Computed values

Crystal	Space group	Case	Functional	Remark	Result
Cu2InGaSe4	I-4	+4.5% uniaxial strain along [001], other dimensions held	PBEsol	-	theoretical electronic band gap 0.00 eV
Sb2AsPO8	-	2D sheet	r²SCAN+D4	doubtful	mh* (harmonic average over directions) 0.870 m₀